amorphous gallium-zinc oxide (1:1 Ga:Zn), Ga atom (bonded to 4 O; 3.88 Å from the defect) at an O vacancy (charge 0; the missing O was bonded to 1 Ga and 2 Zn; nearest metals Zn at 1.4 Å, Ga at 1.7 Å, Zn at 1.9 Å, Ga at 3.1 Å and Ga at 3.4 Å)
functional: DFT (r2SCAN)
remark: such values missed their lab check; a learned potential made the glass
C_Q(⁷¹Ga): 14.0 MHz
quadrupolar asymmetry parameter η_Q: 0.66

amorphous indium-gallium oxide (1:5 In:Ga), Ga atom (neighbours O at 1.87, 1.90, 2.00 and 2.12 Å; H at 1.57 Å; nearest metal Ga at 3.00 Å; 1.57 Å from the defect) at interstitial H (charge -1; as H on metal; nearest metals Ga at 1.6 Å, Ga at 2.3 Å, Ga at 2.4 Å, Ga at 2.8 Å and Ga at 3.0 Å)
functional: LAK on r2SCAN geometries
remark: such values missed their lab check; a learned potential made the glass; usually not the lowest form at this charge
C_Q(⁷¹Ga): -27.6 MHz
quadrupolar asymmetry parameter η_Q: 0.38

amorphous gallium-zinc oxide (5:1 Ga:Zn), Ga atom (bonded to 5 O; 3.31 Å from the defect) at interstitial H (charge +1; as a hydroxyl; nearest metals Ga at 2.3 Å, Zn at 2.4 Å, Zn at 2.8 Å, Ga at 3.0 Å and Ga at 3.3 Å)
functional: DFT (r2SCAN)
remark: such values missed their lab check; a learned potential made the glass
C_Q(⁷¹Ga): 19.8 MHz
quadrupolar asymmetry parameter η_Q: 0.74